macedonite (PbTiO₃), +3.6% shear, axes [100] and [001] / DFT-LDA / E_strain: 3.690 meV atom⁻¹ / shear stress component: 2.955 GPa
rhombohedral Sn₅S₂Se₂Te (space group R3m), -1.2% equibiaxial strain in (10-10) / HSE03 (remark: doubtful: the cell's symmetry or starting geometry may have kept it from a lower structure) / E_strain: 4.412 meV atom⁻¹ / average in-plane stress (σxx + σyy)/2 (tensile > 0): -0.080 GPa
orthorhombic SrZrO₃ (space group Pnma), +2% equibiaxial strain in (001) / DFT (PBEsol) / E_strain: 9.097 meV atom⁻¹ / average in-plane stress (σxx + σyy)/2 (tensile > 0): 5.226 GPa
rhombohedral GeSi₃ (space group R3m), under biaxial strain of +1.6% in the (0001) plane, other dimensions fixed / DFT-LDA / E_strain: 7.095 meV atom⁻¹ / average in-plane stress (σxx + σyy)/2 (tensile > 0): 3.330 GPa
Ca4PCl5 (space group C2/m), +2% uniaxial strain along [100], other dimensions held / WC / E_strain: 2.035 meV atom⁻¹ / uniaxial stress (tension positive): 1.156 GPa
orthorhombic Pb₃SeTe₂ (space group Immm), -1% equibiaxial strain in (001) / DFT-LDA / E_strain: 1.982 meV atom⁻¹ / average in-plane stress (σxx + σyy)/2 (tensile > 0): -1.049 GPa
rhombohedral B₇P₂As₃Sb₂ (space group R3m), +3.6% equibiaxial strain in (11-20) / PET-MAD-S 1.6 (machine-learned potential) / E_strain: 35.67 meV atom⁻¹ / average in-plane stress (σxx + σyy)/2 (tensile > 0): 10.41 GPa
orthorhombic Cs₃H₂F (space group Immm), +1.5% equibiaxial strain in (001) / r²SCAN+D3(BJ) / E_strain: 1.090 meV atom⁻¹ / average in-plane stress (σxx + σyy)/2 (tensile > 0): 0.389 GPa